At the DFT-r2SCAN level, ordered Mg0.25Zn0.75S0.25Te0.25Se0.5 [Pmm2] shows a ρ of 4.632 g/cm³, a mean nearest-neighbour distance of 2.447 Å, a unit-cell parameter a of 4.070 Å, a unit cell dimension b of 8.287 Å, a unit cell dimension c of 5.719 Å and an avg. distance from Se to its 4 NNs of 2.492 Å.
At the DFT-r2SCAN level, TaNb5C3N3 [P3m1] shows a ρ of 9.191 g/cm³, a mean nearest-neighbour distance of 2.211 Å, a unit-cell parameter a of 3.029 Å, a unit cell dimension c of 16.46 Å and an average of the 6 shortest interatomic distances from the Ta site of 2.214 Å.